Computed values

Ag7Zn2Ga2 [Imm2], (010) surface, 5.9 Å film by BLYP (remark: doubtful: it includes the strain energy of another functional's geometry) → surface energy per unit area 0.38 J m-2
trigonal RaCa₂As₂ [No. 164], (101̄1) facet, 11.2 Å thick film by PET-MAD-S 1.6 (machine-learned potential) → surface energy per unit area 0.50 J m-2
tetragonal ordered MgSn₀.₅Si₀.₅P₂ [No. 82], (100) facet, 11.6 Å thick film by r2SCAN → surface energy per unit area 1.05 J m-2
rhombohedral PdRuF₆ [No. 148], (101̄0) facet, 7.2 Å thick film by PBEsol → surface energy per unit area 0.94 J m-2
tetragonal Ti₃CN₂ [No. 129], (001) facet, 12.7 Å thick film by PBEsol → surface energy per unit area 1.90 J m-2
Zr4RhGe [I422], (100) surface, 6.5 Å film by r2SCAN → surface energy per unit area 2.04 J m-2
orthorhombic TeSO₄ [No. 46], (010) facet, 12.3 Å thick film by r2SCAN → surface energy per unit area 0.46 J m-2
tetragonal Ti₂WAl [No. 123], (110) facet, 6.8 Å thick film by r2SCAN → surface energy per unit area 2.43 J m-2
orthorhombic K₂AuCoO₄ [No. 38], (010) facet, 8.8 Å thick film by r2SCAN+rVV10 (remark: doubtful: it includes the strain energy of another functional's geometry) → surface energy per unit area 0.32 J m-2
cubic Ta₂WMn [No. 225], (110) facet, 6.6 Å thick film by PBEsol+SOC → surface energy per unit area 3.13 J m-2
Ni4AgS8 [F-43m], (001) surface, 14.4 Å film by r2SCAN → surface energy per unit area 0.32 J m-2
tetragonal Ti₃TaRu₄ [No. 123], (110) facet, 10.9 Å thick film by BEEF-vdW (remark: doubtful: it includes the strain energy of another functional's geometry) → surface energy per unit area 2.49 J m-2
hexagonal C40 titanium disilicide, (112̄0) facet, 8.6 Å thick film by HISS (remark: doubtful: it includes the strain energy of another functional's geometry) → surface energy per unit area 2.05 J m-2
tetragonal BaIrPtGa₂ [No. 129], (100) facet, 6.6 Å thick film by PET-OMat-S (machine-learned potential) → surface energy per unit area 0.85 J m-2
monoclinic Sc₃Te₂S₂ [No. 12], (010) facet, 9.4 Å thick film by r2SCAN → surface energy per unit area 0.74 J m-2
tetragonal Ba₂Ag [No. 139], (101) facet, 11.7 Å thick film by r2SCAN+rVV10 (remark: doubtful: it includes the strain energy of another functional's geometry) → surface energy per unit area 0.63 J m-2
tetragonal YAu₂Ga₂ [No. 129], (100) facet, 4.3 Å thick film by PET-MAD-S 1.6 (machine-learned potential) (remark: doubtful: the cells may differ in a second way, such as a distortion that only some of them made, so their differences needn't come from the stated change) → surface energy per unit area 1.11 J m-2
orthorhombic CaAuIn [No. 62], (100) facet, 14.6 Å thick film by r2SCAN+D4 → surface energy per unit area 1.00 J m-2
orthorhombic Ba₂GaSe [No. 63], (001) facet, 9.0 Å thick film by PET-OMAD-S (machine-learned potential) → surface energy per unit area 0.52 J m-2
Hf2AlSi2 [Immm], (100) surface, 3.8 Å film by LDA (remark: doubtful: it includes the strain energy of another functional's geometry) → surface energy per unit area 1.95 J m-2
MnFe3 [I4/mmm], (100) surface, 5.1 Å film by MEAM (force field) → surface energy per unit area 2.15 J m-2
orthorhombic La₂STe₂ [No. 36], (110) facet, 8.7 Å thick film by HSE06 → surface energy per unit area 0.63 J m-2
orthorhombic ytterbium dibromide (YbBr₂) [No. 58], (001) facet, 10.6 Å thick film by PBEsol → surface energy per unit area 0.43 J m-2
tetragonal TaPt₈ [No. 139], (110) facet, 5.9 Å thick film by EAM (force field) → surface energy per unit area 1.94 J m-2